Within DFT-HSE06, KScO2 [R-3m] is found to have an ε(0) of 15.